Computed values

Within r²SCAN, Ga₃Hg₅La₂ in Cmmm, #65 is found to have a volume per atom of 24.6 Å³ per atom.

Within r²SCAN, Fe₂Gd₂I in P6₃/mmc, #194 is found to have a volume per atom of 24.6 Å³ per atom.